Computed values

[r²SCAN ΔSCF on HSE06 geometries] non-crystalline HfO2 layer over a non-crystalline Al2O3 underlayer, O atom (bonded to 3 Hf at 2.04 to 2.26 Å; 4.1 Å from the defect's centre; 4.2 Å into the amorphous HfO2 from the interface) at an O vacancy (charge +2; 0.5 Å into the amorphous HfO2 from the interface) in a stack (remark: atoms' shifts narrowly missed their lab check; one small model of the interface; includes a wider rearrangement of the stack; atoms move off their sites): core-level O 1s binding-energy shift (relative to the same atom without the defect) = 1.14 eV
[B2GP-PLYP-D3(BJ)//ωB97X-D3(BJ)] gaseous Hf(GeH3)(NMe2)3, name: tris(dimethylamido)(germyl)hafnium (remark: not checked against measurements): vertical ionization energy = 8.22 eV, adiabatic ionization energy = 7.44 eV